We ran r²SCAN on Pd2Pt3Sr [P6/mmm, #191] and found that its perceptual lightness L* is 84, its CIE 1976 a* coordinate is 0.00, its b* value is 1 and its colour coordinate C* (CIELAB) is 1.
We ran r2SCAN+rVV10 on MgOSr3 [Pm-3m, #221] and found that its perceptual lightness L* is 67, its CIE 1976 a* coordinate is 4, its b* value is -9 and its colour coordinate C* (CIELAB) is 10.
When IrN2RhSr2 [Pmmm, #47] is calculated with r²SCAN, the perceptual lightness L* is 71, the CIE 1976 a* coordinate is 8, the b* value is 1 and the colour coordinate C* (CIELAB) is 8.
We ran r²SCAN on Au2CaGa [R-3m, #166] and found that its perceptual lightness L* is 86, its CIE 1976 a* coordinate is -3, its b* value is 18 and its colour coordinate C* (CIELAB) is 18.
We ran r2SCAN+rVV10 on LiPo2Ra [P4/nmm, #129] and found that its perceptual lightness L* is 44, its CIE 1976 a* coordinate is 20, its b* value is -12 and its colour coordinate C* (CIELAB) is 23.
When CaMgPd [P-62m, #189] is calculated with r²SCAN, the perceptual lightness L* is 87, the CIE 1976 a* coordinate is -2, the b* value is 14 and the colour coordinate C* (CIELAB) is 15.
We ran r²SCAN on RhRuScY [F-43m, #216] and found that its perceptual lightness L* is 71, its CIE 1976 a* coordinate is 5, its b* value is 7 and its colour coordinate C* (CIELAB) is 8.
We ran r²SCAN on hexagonal GePd2 and found that its perceptual lightness L* is 81, its CIE 1976 a* coordinate is -5, its b* value is 3 and its colour coordinate C* (CIELAB) is 5.
We ran r²SCAN on Ag3F [Pmm2, #25] and found that its perceptual lightness L* is 84, its CIE 1976 a* coordinate is -1, its b* value is 30 and its colour coordinate C* (CIELAB) is 30.
We ran r²SCAN on Ta3WMo8 [Immm] and found that its perceptual lightness L* is 79, its CIE 1976 a* coordinate is 3, its b* value is -2 and its colour coordinate C* (CIELAB) is 3.
We ran r²SCAN on NiSc [Pm-3m, #221] and found that its perceptual lightness L* is 64, its CIE 1976 a* coordinate is 7, its b* value is -4 and its colour coordinate C* (CIELAB) is 8.
We ran r²SCAN on GeIrLa [I4_1md, #109] and found that its perceptual lightness L* is 77, its CIE 1976 a* coordinate is 0.00, its b* value is 4 and its colour coordinate C* (CIELAB) is 4.
We ran r²SCAN on Ag5La6Mg [Immm, #71] and found that its perceptual lightness L* is 78, its CIE 1976 a* coordinate is -7, its b* value is 6 and its colour coordinate C* (CIELAB) is 9.
We ran r²SCAN on PaCuP2 [I4/mmm] and found that its perceptual lightness L* is 78, its CIE 1976 a* coordinate is -1, its b* value is -1 and its colour coordinate C* (CIELAB) is 2.
When MnNb2Ti [I4/mmm, #139] is calculated with r²SCAN, the perceptual lightness L* is 81, the CIE 1976 a* coordinate is 1, the b* value is 0.00 and the colour coordinate C* (CIELAB) is 1.
When AsLa3P2 [I4/mmm, #139] is calculated with r2SCAN+rVV10, the perceptual lightness L* is 63, the CIE 1976 a* coordinate is 3, the b* value is 1 and the colour coordinate C* (CIELAB) is 3.
When Al2CGe2Sc2 [I4/mmm, #139] is calculated with r²SCAN, the perceptual lightness L* is 77, the CIE 1976 a* coordinate is 0.00, the b* value is 4 and the colour coordinate C* (CIELAB) is 4.
When AuSTa5 [F-43m, #216] is calculated with r²SCAN, the perceptual lightness L* is 76, the CIE 1976 a* coordinate is 2, the b* value is 1 and the colour coordinate C* (CIELAB) is 2.
We ran r²SCAN on InNb2Ta [Cmmm, #65] and found that its perceptual lightness L* is 78, its CIE 1976 a* coordinate is 1, its b* value is -1 and its colour coordinate C* (CIELAB) is 2.
We ran r²SCAN on AgBa4Mg3 [P4/mmm, #123] and found that its perceptual lightness L* is 75, its CIE 1976 a* coordinate is -6, its b* value is -4 and its colour coordinate C* (CIELAB) is 7.
When MoNb2 [I4/mmm, #139] is calculated with r²SCAN, the perceptual lightness L* is 81, the CIE 1976 a* coordinate is 2, the b* value is -2 and the colour coordinate C* (CIELAB) is 3.
When Au8HfZn2 [C2/m, #12] is calculated with r²SCAN, the perceptual lightness L* is 84, the CIE 1976 a* coordinate is 1, the b* value is 4 and the colour coordinate C* (CIELAB) is 4.
We ran r²SCAN on AuLaPdSn [P-3m1, #164] and found that its perceptual lightness L* is 71, its CIE 1976 a* coordinate is -2, its b* value is -2 and its colour coordinate C* (CIELAB) is 2.
When CoSc2Zn [Fm-3m, #225] is calculated with r²SCAN, the perceptual lightness L* is 75, the CIE 1976 a* coordinate is 0.00, the b* value is 8 and the colour coordinate C* (CIELAB) is 8.
When Co2Sc3 [P-3m1, #164] is calculated with r²SCAN, the perceptual lightness L* is 77, the CIE 1976 a* coordinate is -1, the b* value is 3 and the colour coordinate C* (CIELAB) is 3.
We ran r²SCAN on PdSe [P6_3/mmc, #194] and found that its perceptual lightness L* is 90, its CIE 1976 a* coordinate is -5, its b* value is 16 and its colour coordinate C* (CIELAB) is 17.
When Rh2NbIn [Fm-3m] is calculated with r²SCAN, the perceptual lightness L* is 74, the CIE 1976 a* coordinate is 5, the b* value is -9 and the colour coordinate C* (CIELAB) is 10.
We ran r²SCAN on Ru2Ta3V [Cmmm, #65] and found that its perceptual lightness L* is 81, its CIE 1976 a* coordinate is 1, its b* value is 2 and its colour coordinate C* (CIELAB) is 2.
When NbRh6Zn5 [Cmmm] is calculated with r²SCAN, the perceptual lightness L* is 78, the CIE 1976 a* coordinate is 0.00, the b* value is -3 and the colour coordinate C* (CIELAB) is 3.
We ran r²SCAN on La2Ni5C3 [P4/mbm] and found that its perceptual lightness L* is 71, its CIE 1976 a* coordinate is 3, its b* value is 1 and its colour coordinate C* (CIELAB) is 3.
We ran r2SCAN+rVV10 on Ru2Se3Te [Pm, #6] and found that its perceptual lightness L* is 73, its CIE 1976 a* coordinate is 1, its b* value is 0.00 and its colour coordinate C* (CIELAB) is 1.
We ran r²SCAN on Er2RhSi3 [P6_3/mmc, #194] and found that its perceptual lightness L* is 76, its CIE 1976 a* coordinate is 1, its b* value is 4 and its colour coordinate C* (CIELAB) is 4.